Calculated properties

We ran DFT (LDA) on Cd2MgSTe2 [I-4m2] and found that its direction-averaged hole mass m_h (harmonic mean) is 0.263 m0, its polycrystalline shear modulus in the Voigt-Reuss-Hill approximation is 14.54 GPa, its Young's modulus (Voigt–Reuss–Hill average) is 39.74 GPa, its elastic constant C11 is 76.57 GPa and its elastic constant C12 is 30.20 GPa.
We ran DFT (r2SCAN) on Mg5SSe4 [R3m] and found that its direction-averaged hole mass m_h (harmonic mean) is 0.712 m0.